Simulation summary

Formula  Case  Theory  Remark  Result
cleavage of the Si–N bond of the silicon nitride cluster model Si(NH2)2F-NHSiH3 by H3PO4 in aqueous solution  2 further explicit waters, etchant at 1 mol/L, associative path  LC-ωPBE-D3(BJ)/SMD//B3LYP-D4  this method missed its lab check  ΔG(INT3, adduct) vs. separated reactants at 25 °C -73.5 kJ mol⁻¹; ΔG(INT4) vs. separated reactants (adduct, 25 °C) -72.3 kJ mol⁻¹; ΔG of the fifth intermediate (adduct) vs. separated reactants at 25 °C -101.7 kJ mol⁻¹; ΔG(TS6, Si–N cleavage) vs. separated reactants at 25 °C -75.5 kJ mol⁻¹; free energy of the product complex with respect to the isolated reactants at 25 °C -90.6 kJ mol⁻¹
aqueous Si-O scission with NH3 as the etching species (Si(OH)F2-OSiH3 cluster for SiO2)  3 further explicit waters, etchant at 1 mol/L, associative path  DLPNO-CCSD(T)/CBS//B3LYP-D4 plus ωB97M-V/SMD solvation  this method missed its lab check  ΔG(INT3, adduct) vs. separated reactants at 25 °C 58.7 kJ mol⁻¹; TS4 Gibbs energy ΔG referenced to the separate reactants at 25 °C (Si–O bond rupture) 57.2 kJ mol⁻¹; free energy of the product complex with respect to the isolated reactants at 25 °C 25.9 kJ mol⁻¹
NH3-assisted Si(NHSiH3)2(OH)-NHSiH3 + H2O reaction (aqueous Si–N cleavage, silicon nitride cluster model)  3 further explicit waters, etchant at 1 mol/L, associative path  PBE0-D3(BJ)/SMD//B3LYP-D4  this method missed its lab check  ΔG(INT3, adduct) vs. separated reactants at 25 °C 39.6 kJ mol⁻¹; free energy of the product complex with respect to the isolated reactants at 25 °C -14.9 kJ mol⁻¹
the aqueous cleavage of the Si-Si bond of Si(OH)3-SiH3 (a cluster model of silicon) by HF2⁻ with NH4⁺  3 further explicit waters, etchant at 1 mol/L, its parts already together, associative path  ωB97M-V/SMD//B3LYP-D4  this method missed its lab check  ΔG(isolated reactants → IM3) at 25 °C (bond broken and new group on the center in IM3) 46.4 kJ mol⁻¹; Gibbs free energy change at 25 °C from the separated reactants to transition state 4 (in which 2 H transfers occur) 63.7 kJ mol⁻¹; free energy of the product complex with respect to the isolated reactants at 25 °C -110.2 kJ mol⁻¹
Si–C bond cleavage by aqueous HF2⁻ in the low-k organosilicate cluster model Si(OH)F2-CH3  3 further explicit waters, etchant at 1 mol/L, associative path  LC-ωPBE-D3(BJ)/SMD//B3LYP-D4  this method missed its lab check  ΔG(INT3, adduct) vs. separated reactants at 25 °C 29.7 kJ mol⁻¹; Gibbs energy of the fourth transition state relative to the separated reactants (Si-C breaks and H transfer, 25 °C) 132.7 kJ/mol; free energy of the product complex with respect to the isolated reactants at 25 °C -92.1 kJ mol⁻¹
Si-O bond breaking by NH2O⁻(aq) in SiO2 modeled as a Si(OSiH3)2(OH)-OSiH3 cluster  3 further explicit waters, etchant at 1 mol/L, associative path  LC-ωPBE-D3(BJ)/SMD//B3LYP-D4  this method missed its lab check  ΔG(INT3, adduct) vs. separated reactants at 25 °C -5.2 kJ mol⁻¹; TS4 Gibbs energy ΔG referenced to the separate reactants at 25 °C (Si–O bond rupture) 33.1 kJ mol⁻¹; free energy of the product complex with respect to the isolated reactants at 25 °C -10.5 kJ mol⁻¹
Si–N bond cleavage in the silicon nitride cluster model Si(OH)3-N(SiH3)2 by HF with H3PO4 in aqueous solution  3 further explicit waters, etchant at 1 mol/L, its parts already together, associative path  r2SCAN-D4/SMD//B3LYP-D4  this method missed its lab check  ΔG(INT3, adduct) vs. separated reactants at 25 °C 28.9 kJ mol⁻¹; fourth transition-state free energy with respect to infinitely separated reactants (hydrogen transfer, 25 °C) 34.8 kJ mol⁻¹; ΔG(INT4) vs. separated reactants (adduct, 25 °C) 4.6 kJ mol⁻¹; Gibbs free energy at 25 °C of the fifth transition structure (breaking Si–N bond) referenced to the infinitely separated reactants 5.6 kJ mol⁻¹; free energy of the product complex with respect to the isolated reactants at 25 °C -38.2 kJ mol⁻¹
Si–N bond cleavage in the silicon nitride cluster model SiF3-NHSiH3 by HF with H3PO4 in aqueous solution  3 further explicit waters, etchant at 1 mol/L, its parts already together, associative path  ωB97M-V/SMD//B3LYP-D4  this method missed its lab check  ΔG(INT3, adduct) vs. separated reactants at 25 °C -47.7 kJ mol⁻¹; free energy of the product complex with respect to the isolated reactants at 25 °C -54.2 kJ mol⁻¹
the aqueous cleavage of the Si-N bond of Si(NH2)3-NH2 (a cluster model of silicon nitride) by water (helped by H2PO4⁻)  3 further explicit waters, etchant at 1 mol/L, associative path  LC-ωPBE-D3(BJ)/SMD//B3LYP-D4  this method missed its lab check  ΔG(INT3, adduct) vs. separated reactants at 25 °C 1.8 kJ mol⁻¹; ΔG(INT4) vs. separated reactants (adduct, 25 °C) 3.1 kJ mol⁻¹; ΔG of the fifth intermediate (adduct) vs. separated reactants at 25 °C -14.7 kJ mol⁻¹; free-energy change for forming the sixth intermediate (adduct) from the separated reactants at 25 °C -68.6 kJ mol⁻¹; Gibbs energy of the sixth transition state relative to the separated reactants (Si-O breaks and H transfer, 25 °C) -4.4 kJ/mol; G(Int7, adduct) − G(separated reactants) at 25 °C -61.9 kJ mol⁻¹
aqueous cleavage of the Hf-O bond of Hf(OH)3-OZr(OH)3 (a cluster model of doped or mixed HfO2) by HF2⁻  3 further explicit waters, etchant at 1 mol/L, a path on which the metal first binds the new group  r2SCAN-D4/SMD//B3LYP-D4  this method missed its lab check; includes the metal's uptake of water; the metal may hold too few waters; forms with a further bridge, which can be much lower, were left out  G(INT3) − G(separated reactants) at 25 °C with the bond intact and a new non-water group bound to the metal -133.1 kJ mol⁻¹; TS4 Gibbs energy ΔG referenced to the separate reactants at 25 °C (Hf–O bond rupture) -84.2 kJ mol⁻¹; free energy of the product complex with respect to the isolated reactants at 25 °C -121.4 kJ mol⁻¹
Y–O bond-breaking reaction between HF2⁻ and Y(OH)2(H2O)-OSi(OH)3 (yttrium silicate in the cluster approximation) under aqueous conditions  3 further explicit waters, etchant at 1 mol/L, a path on which the metal first binds the new group  r2SCAN-D4/SMD//B3LYP-D4  this method missed its lab check; includes the metal's uptake of water; the metal may hold too few waters; forms with a further bridge, which can be much lower, were left out  G(INT3) − G(separated reactants) at 25 °C with the bond intact and a new non-water group bound to the metal -99.4 kJ mol⁻¹; TS4 Gibbs energy ΔG referenced to the separate reactants at 25 °C (Y–O bond rupture) -75.3 kJ mol⁻¹; free energy of the product complex with respect to the isolated reactants at 25 °C -81.9 kJ mol⁻¹
the aqueous cleavage of the Ge-Sn bond of Ge(OH)3-SnH3 (a cluster model of GeSn) by HF2⁻  3 further explicit waters, etchant at 1 mol/L, associative path  ωB97M-V/C-PCM//B3LYP-D4  this method missed its lab check  ΔG(isolated reactants → IM3) at 25 °C (bond broken and new group on the center in IM3) 77.7 kJ mol⁻¹; Gibbs free energy change at 25 °C from the separated reactants to transition state 4 (in which 2 H transfers occur) 82.6 kJ mol⁻¹; free energy of the product complex with respect to the isolated reactants at 25 °C -8.5 kJ mol⁻¹
scission of the Si-N bond of Si(NH2)F2-N(SiH3)2 (a Si3N4 model cluster) by HF2⁻ in aqueous solution  3 further explicit waters, etchant at 1 mol/L, associative path  LC-ωPBE-D3(BJ)/SMD//B3LYP-D4  this method missed its lab check  ΔG(INT3, adduct) vs. separated reactants at 25 °C -38.3 kJ mol⁻¹; fourth transition-state free energy with respect to infinitely separated reactants (hydrogen transfer, 25 °C) -6.4 kJ mol⁻¹; ΔG(INT4) vs. separated reactants (adduct, 25 °C) -40.3 kJ mol⁻¹; TS5 Gibbs energy minus the sum of the isolated reactant Gibbs energies (2 H transfers, T = 25 °C) -11.3 kJ mol⁻¹; ΔG of the fifth intermediate (adduct) vs. separated reactants at 25 °C -37.5 kJ mol⁻¹; ΔG(TS6, Si–N cleavage) vs. separated reactants at 25 °C -18.0 kJ mol⁻¹
cleavage of the Si–O bond of the borosilicate glass model cluster SiF3-OB(OH)3⁻ by aqueous H3PO4  3 further explicit waters, etchant at 1 mol/L, associative path  r2SCAN-D4/SMD//B3LYP-D4  this method missed its lab check  ΔG(INT3, adduct) vs. separated reactants at 25 °C -17.6 kJ mol⁻¹; ΔG(INT4) vs. separated reactants (adduct, 25 °C) 4.1 kJ mol⁻¹; Gibbs free energy at 25 °C of the fifth transition structure (breaking Si–O bond) referenced to the infinitely separated reactants 7.1 kJ mol⁻¹; free energy of the product complex with respect to the isolated reactants at 25 °C -13.0 kJ mol⁻¹
the aqueous cleavage of the Ge-O bond of Ge(OH)3-OSiH3 (a cluster model of SiGe's oxide) by two HF  3 further explicit waters, etchant at 1 mol/L, its parts already together, associative path  ωB97M-V/C-PCM//B3LYP-D4  this method missed its lab check  ΔG(INT3, adduct) vs. separated reactants at 25 °C 16.6 kJ mol⁻¹; fourth transition-state free energy with respect to infinitely separated reactants (hydrogen transfer, 25 °C) 35.2 kJ mol⁻¹; ΔG(INT4) vs. separated reactants (adduct, 25 °C) 13.5 kJ mol⁻¹; Gibbs free energy at 25 °C of the fifth transition structure (breaking Ge–O bond) referenced to the infinitely separated reactants 26.4 kJ mol⁻¹; free energy of the product complex with respect to the isolated reactants at 25 °C 9.1 kJ mol⁻¹
Sn–O bond-breaking reaction of Sn(OH)3-OSn(OH)3 (SnO2 cluster model) in water with NH2OH as the O-nucleophile  3 further explicit waters, etchant at 1 mol/L, a path on which the metal first binds the new group  r2SCAN-D4/SMD//B3LYP-D4  this method missed its lab check; includes the metal's uptake of water; the metal may hold too few waters; forms with a further bridge, which can be much lower, were left out  G(INT3) − G(separated reactants) at 25 °C with the bond intact and a new non-water group bound to the metal -65.0 kJ mol⁻¹; free energy of the product complex with respect to the isolated reactants at 25 °C -65.1 kJ mol⁻¹
reaction SiH2(OH)-SiF3 + HF2⁻ (Si-Si cleavage, aqueous, Si cluster model)  3 further explicit waters, etchant at 1 mol/L, associative path  ωB97M-V/SMD//B3LYP-D4  this method missed its lab check  ΔG(isolated reactants → IM3) at 25 °C (bond broken and new group on the center in IM3) -8.4 kJ mol⁻¹; free energy of the product complex with respect to the isolated reactants at 25 °C -123.7 kJ mol⁻¹
splitting of the Si–O linkage of Si(NHSiH3)2(OH)-OSiH3 (a molecular model of silicon oxynitride) by HF acting with the H3O⁺ cation in aqueous media  3 further explicit waters, etchant at 1 mol/L, its parts already together, associative path  ωB97M-V/SMD//B3LYP-D4  this method missed its lab check  ΔG(INT3, adduct) vs. separated reactants at 25 °C -39.5 kJ mol⁻¹; ΔG(INT4) vs. separated reactants (adduct, 25 °C) -10.9 kJ mol⁻¹; Gibbs free energy at 25 °C of the fifth transition structure (breaking Si–O bond) referenced to the infinitely separated reactants 1.2 kJ mol⁻¹; free energy of the product complex with respect to the isolated reactants at 25 °C -22.7 kJ mol⁻¹
aqueous cleavage of the Si-O bond of Si(OSiH3)F2-OSiH3 (a cluster model of SiO2) by water (helped by acetic acid)  3 further explicit waters, etchant at 1 mol/L, associative path  r2SCAN-D4/SMD//B3LYP-D4  this method missed its lab check  ΔG(INT3, adduct) vs. separated reactants at 25 °C 36.6 kJ mol⁻¹; TS4 Gibbs energy ΔG referenced to the separate reactants at 25 °C (Si–O bond rupture) 39.7 kJ mol⁻¹; free energy of the product complex with respect to the isolated reactants at 25 °C 25.0 kJ mol⁻¹
H2SO4-assisted Si(NHSiH3)2(OH)-NHSiH3 + H2O reaction (aqueous Si–N cleavage, silicon nitride cluster model)  3 further explicit waters, etchant at 1 mol/L, its parts already together, associative path  ωB97M-V/C-PCM//B3LYP-D4  this method missed its lab check  ΔG(INT3, adduct) vs. separated reactants at 25 °C 2.5 kJ mol⁻¹; TS4 Gibbs energy ΔG referenced to the separate reactants at 25 °C (Si–N bond rupture) 11.7 kJ mol⁻¹; free energy of the product complex with respect to the isolated reactants at 25 °C -46.2 kJ mol⁻¹
Si–O scission by OH⁻(aq) in the SiF3-OGe(OH)3 cluster representing the oxide of SiGe  3 further explicit waters, etchant at 1 mol/L, associative path  PBE0-D3(BJ)/SMD//B3LYP-D4  this method missed its lab check  ΔG(INT3, adduct) vs. separated reactants at 25 °C -31.0 kJ mol⁻¹; free energy of the product complex with respect to the isolated reactants at 25 °C -74.0 kJ mol⁻¹
the aqueous cleavage of the Si-N bond of SiF3-N(SiH3)2 (a cluster model of silicon nitride) by HF  3 further explicit waters, etchant at 1 mol/L, associative path  ωB97M-V/C-PCM//B3LYP-D4  this method missed its lab check  ΔG(INT3, adduct) vs. separated reactants at 25 °C -26.7 kJ mol⁻¹; TS4 Gibbs energy ΔG referenced to the separate reactants at 25 °C (Si–N bond rupture) -7.4 kJ mol⁻¹; free energy of the product complex with respect to the isolated reactants at 25 °C -36.0 kJ mol⁻¹
the aqueous cleavage of the Si-N bond of Si(OSiH3)2(OH)-NHSiH3 (a cluster model of silicon oxynitride) by F⁻  3 further explicit waters, etchant at 1 mol/L, associative path  ωB97M-V/SMD//B3LYP-D4  this method missed its lab check  ΔG(INT3, adduct) vs. separated reactants at 25 °C 40.6 kJ mol⁻¹; free energy of the product complex with respect to the isolated reactants at 25 °C 7.6 kJ mol⁻¹
aqueous cleavage of the Sn-O bond of Sn(OH)3-OGa(OH)2(H2O) (a cluster model of an oxide of In, Ga, Zn or Sn, such as IGZO or ITO) by H3PO4  3 further explicit waters, etchant at 1 mol/L, a path on which the metal first binds the new group  PBE0-D3(BJ)/SMD//B3LYP-D4  this method missed its lab check; includes the metal's uptake of water; the metal may hold too few waters; forms with a further bridge, which can be much lower, were left out  G(INT3) − G(separated reactants) at 25 °C with the bond intact and a new non-water group bound to the metal -85.8 kJ mol⁻¹; free energy of the product complex with respect to the isolated reactants at 25 °C -47.3 kJ mol⁻¹